r²SCAN+rVV10 run on CsRbCd2Br6 (R32), (20-25) surface (remark: perhaps lowered by a distortion) finished: E_surf = 0.33 J m⁻²
PET-OMat corrected by r²SCAN, by classical dynamics at 300 K run on Rb3KLi2Fe2F12 (Pn-3m), temperature: 800 finished: coefficient of linear thermal expansion (CLTE) at room temperature from MD simulations using a DFT-corrected machine-learning potential = 41.7 ×10⁻⁶ K⁻¹
r2SCAN meta-GGA run on ScWC2 (R-3m) finished: magnetic moment per atom = 0.00 μB/atom
HSE06 hybrid DFT run on Tm2ZnO2Cl4 (P-3m1) (remark: 4f levels left out) finished: computed Eg (direct) = 5.89 eV
the bands' velocities (r²SCAN, with PBEsol's spin-orbit correction) run on Hf2AlC MAX phase finished: plasma energy ħω_p calculated with r2SCAN, including any SOC shift = 4.22 eV
the bands' velocities (r²SCAN, with PBEsol's spin-orbit correction) run on Na4Au2O (P4/nmm), spin-orbit: if heavy finished: ħω_p (r²SCAN) = 4.54 eV
r²SCAN+rVV10 run on IrTe2 (Pnnm) finished: formation energy = -0.24 eV/atom
Boltzmann equation in r²SCAN+rVV10, with Na's mass set to 7 run on NaGaSnP2 (P63mc), temperature: 300, mass of: Na, mass: 7.0 finished: average lattice thermal conductivity at room temperature (BTE, r2SCAN) with the atomic mass of one element changed = 6.42 W m⁻¹ K⁻¹, phonon thermal conductivity κph in the highest-κ direction at room temperature, from the Boltzmann equation with r2SCAN and a modified mass for one element = 8.82 W m⁻¹ K⁻¹, lattice thermal conductivity along the least conductive direction at room temperature (BTE, r2SCAN, one element's atomic mass modified) = 1.64 W m⁻¹ K⁻¹, κL,max/κL,min at room temperature (r²SCAN, BTE, mass of one element modified) = 5.37, orientationally averaged lattice thermal conductivity κl at room temperature with monoisotopic elements and mass substitution on one species (Peierls–Boltzmann equation, r2SCAN) = 6.70 W m⁻¹ K⁻¹, mean relative phonon linewidth at room temperature (BTE, r2SCAN, one element's mass changed) = 1.78 %